DFT results

rev-vdW-DF2//r²SCAN+rVV10 predicts that the reaction O-H* + SiH3(NiPr2) → O-SiH3* + HNiPr2 (first ligand exchange) on OH/H-terminated Si(100)-(2×1) (one of each per dimer, all OH on the same side of the dimer row) (cell area 1.18 nm²) (remark: not checked against measurements) has an adsorption energy prior to reaction (negative values indicate binding) of -0.72 eV, a reaction energy from separated reactants to separated products of -0.71 eV, a reaction energy ΔEr before product desorption, referenced to the separated reactants of -1.07 eV and a desorption energy of the gaseous byproduct of 0.36 eV.

r²SCAN+rVV10 predicts that the reaction O-Hf(NEtMe)3* + H2O → O-Hf(NEtMe)2(OH)* + HNEtMe (co-reactant's ligand exchange; following O-H* + Hf(NEtMe)4 → O-Hf(NEtMe)3* + HNEtMe; the grafted Hf is bonded to one O and one OH of the surface) on hydroxylated α-cristobalite SiO₂(101) with 4.9 single silanols per nm² (1.63 nm² supercell) (remark: not checked against measurements) has an adsorption energy prior to reaction, negative for binding of -0.69 eV and a reaction energy from separated reactants to separated products of -0.62 eV.

r²SCAN+rVV10 predicts that the reaction SiH3Cl(g) → SiH2Cl* + H* (dissociative adsorption) at the two atoms of one dimer (bare Ge and bare Ge) on 2×1-reconstructed clean Si(001) (2.36 nm² supercell) (remark: not checked against measurements) has an adsorption energy prior to reaction, negative for binding of -0.46 eV and an overall reaction energy, from the separated reactants to the product of -1.72 eV.